First-principles data

With RPBE ΔSCF on r²SCAN+rVV10 geometries, we obtain for a surface W atom (bonded to 10 W, and to N and Ta of the adsorbate; 0.2 Å above the adsorbate-free surface's top heavy atom; one of 2 alike) beside intact adsorbed Ta(NMe2)5 on pristine W(110) (adsorbed at a surface density of 0.88 × 10¹⁴ per cm²) (remark: its lab check passed, but had no case like this; partly dissociated, with a bond stretched by over 18%; at best metastable, as a reacted form is lower) a W 4f7/2 binding energy (referenced to the Fermi level, calibrated to one measured line) of 31.28 eV and a W 4f7/2 binding energy shift relative to the substrate peak of -0.11 eV.